First-principles data

## C7H6ClN5Zn (Cc, no. 9)
r2SCAN+rVV10 results
Pugh ratio (K/G): 3.10
longitudinal speed of sound: 3.65 km/s
speed of sound (transverse waves): 1.73 km/s
average elastic wave velocity v_m: 1.95 km/s
Debye characteristic temperature: 257 K
minimum lattice thermal conductivity: 0.78 W/(m K)

## Zn3PBr2Cl (Pm, no. 6)
r2SCAN+rVV10 results
zz component of the P electric-field-gradient tensor in its principal axis system: -1.34 ×10²¹ V/m²
EFG asymmetry parameter η at the P site: 0.97
zz component of the Cl electric-field-gradient tensor in its principal axis system: -11.2 ×10²¹ V/m²
EFG asymmetry parameter η at the Cl site: 0.86
magnitude of the Cl quadrupole coupling constant: 22.1 MHz
highest-frequency Cl NQR line: 12.3 MHz

## C22H12S (P21, no. 4)
r2SCAN+rVV10 results
CBM effective mass: 6.30 m_0

## CsTl2CrCl6 (P21/c, no. 14)
r2SCAN+U+rVV10 results
zz component of the Cr electric-field-gradient tensor in its principal axis system: 0.69 ×10²¹ V/m²
EFG asymmetry parameter η at the Cr site: 0.43
magnitude of the Cr quadrupole coupling constant: 2.50 MHz
highest-frequency Cr NQR line: 1.29 MHz

## La3PdGe2 (Pnma, no. 62)
DFT-r2SCAN results
magnetization M: 0.16 μ_B/atom

## BaCa2SbAs (P4mm, no. 99)
r2SCAN+rVV10 shifted to the HSE06 gap results
ordinary index n_o at 589 nm (E ⊥ c): 2.99
real part of the refractive index for E ∥ c at 589 nm: 2.98

## MgVNi14 (P4/mmm)
r2SCAN with spin–orbit coupling results
magnetocrystalline anisotropy energy per unit volume: 0.27 MJ/m³
magnetocrystalline anisotropy energy: 0.023 meV per magnetic atom
anisotropy field B_a: 1.4 T
κ (magnetic hardness): 1.22
upper limit of the energy product: 45 kJ/m³
spin-only magnetisation: 0.48 T

## Ag2Cu2TeO6 (C2/m, no. 12)
DFT-r2SCAN results
NN Te–O separation: 1.94 Å
NN Cu–O separation: 1.97 Å
NN Ag–O separation: 2.14 Å

## CaCuScTe3 (Pnma, no. 62)
r2SCAN+rVV10 results
electron density-of-states effective mass: 0.97 m_0
conduction band effective density of states N_c at 300 K: 2.4e+19 cm^-3
energy separation between the two lowest conduction bands: 0.00 eV
hole effective mass m_h*: 0.47 m_0
m_dh*: 0.71 m_0
N_v at 300 K: 1.5e+19 cm^-3

## K2LaPuSe4 (P2/m, no. 10)
r2SCAN+rVV10 results
Pu local moment: 4.84 μB

## Mg12In6Al (R-3, no. 148)
DFT-r2SCAN results
NN Mg–Al separation: 2.88 Å
shortest Mg–Mg distance: 3.02 Å
NN Mg–In separation: 3.03 Å

## Na2NiO3 (Fddd, no. 70)
r2SCAN+U results
zz component of the Ni electric-field-gradient tensor in its principal axis system: 1.45 ×10²¹ V/m²
EFG asymmetry parameter η at the Ni site: 0.39
magnitude of the Ni quadrupole coupling constant: 5.68 MHz
highest-frequency Ni NQR line: 2.91 MHz

## FeCo3 (I4/mmm, no. 139)
DFT-r2SCAN results
shortest Co–Co distance: 2.50 Å
NN Fe–Co separation: 2.50 Å

## Cu2NiAl (P4/mmm, no. 123)
DFT-r2SCAN results
energy width ΔE of the hyperbolic window: 0.00 eV
mean imaginary part of the interband dielectric function from 800 to 2500 nm: 27

## CaPd6Al4 (P-6m2, no. 187)
DFT-r2SCAN results
NN Pd–Al separation: 2.50 Å
NN Ca–Pd separation: 3.17 Å

## Pb5Bi17O23(PO4)5 (Cm, no. 8)
r2SCAN shifted to the HSE06 gap results
long-wavelength refractive index: 2.18
clamped-ion dielectric permittivity ε(∞): 4.73
n(589 nm): 2.25
long-wavelength Δn: 0.021
birefringence at 589 nm: 0.024
ν_d: 22

## RbCaSb (P4/nmm)
r2SCAN+rVV10 results
CBM effective mass: 0.68 m_0

## VCuSn4 (P4/mcc, no. 124)
DFT-r2SCAN results
absolute local spin moment on V including SOC: 1.76 μB

## HfZr6Zn5 (Immm, no. 71)
DFT-r2SCAN results
ε″ (interband, 0.5 eV): 91
ε″ (interband, 0.75 eV): 58
ε″ (interband, 1 eV): 43
ε″ (interband, 1.25 eV): 32
ε″ (interband, 1.5 eV): 27
ε″ (interband, 2 eV): 20

## FrCaAsO4 (P21/m, no. 11)
r2SCAN shifted to the HSE06 gap results
real part of the refractive index for E ∥ b at 589 nm: 1.69
index of refraction at 589 nm for light polarized 35° from the c-axis: 1.69
principal refractive index at 589 nm (17° from a): 1.72

## AgAlSnTe4 (I-4, no. 82)
r2SCAN+rVV10 results
mean atomic volume: 33.0 Å^3/atom

## PbCeV2O8 (I-4m2, no. 119)
DFT-r2SCAN results
mean atoms-in-molecules (AIM) charge on Pb: 1.58 e
mean atoms-in-molecules (AIM) charge on Ce: 2.48 e
mean atoms-in-molecules (AIM) charge on V: 2.25 e
mean atoms-in-molecules (AIM) charge on O: -1.07 e

## Tl2BaPuBr8 (P2/m)
r2SCAN+rVV10 results
formation energy from the elements: -1.57 eV per atom

## Sr2Pt5B4 (C2/m, no. 12)
DFT-r2SCAN results
ħω_p: 3.23 eV
r.m.s. Fermi speed: 5.26 ×10⁵ m/s
ρλ: 26.6 ×10⁻¹⁶ Ω m²
smallest intraband plasma frequency: 2.07 eV
maximum plasma frequency: 3.76 eV
resistivity–mean free path product along the best axis: 18.8 ×10⁻¹⁶ Ω m²